[DFT (PBEsol)] NbRh (space group Cmmm): energy of formation = -0.40 eV/atom
[PET-OMat-S (machine-learned potential)] Ti4NiGaN2 (space group P-6m2): energy of formation = -1.13 eV/atom
[vdW-DF-cx] Cd4STe3 (space group #156): energy of formation = -0.34 eV/atom
[r²SCAN+SOC] Zr4TiC4 (space group #87) (remark: doubtful: it includes the strain energy of another functional's geometry): energy of formation = -0.95 eV/atom
[SCAN] copper aluminum sulfide (space group #84) (remark: doubtful: it includes the strain energy of another functional's geometry): energy of formation = -0.84 eV/atom
[DFT-LDA] Fe3RhSi4 (space group #146) (remark: doubtful: it includes the strain energy of another functional's geometry): energy of formation = -0.71 eV/atom
[DFT-LDA] NbMnRuGa (space group #216): energy of formation = -0.29 eV/atom
[r²SCAN+SOC] Mo3Ru4Zn (space group #166): energy of formation = 0.11 eV/atom
[SCAN+rVV10] RuPdSi4 (space group #166): energy of formation = -0.31 eV/atom
[DFT (PBEsol)] Na4CuI5 (space group #166): energy of formation = -1.12 eV/atom
[DFT-LDA] C6H8P2 (space group P21/c) (remark: doubtful: it includes the strain energy of another functional's geometry): energy of formation = 0.01 eV/atom
[BEEF-vdW] Mo4Ag3O12 (space group #204) (remark: doubtful: it includes the strain energy of another functional's geometry): energy of formation = -1.50 eV/atom